[r2SCAN+rVV10] monoclinic S₄SiSr₂ (P2₁, monoclinic), (011) surface: surface energy σ = 0.46 J m⁻²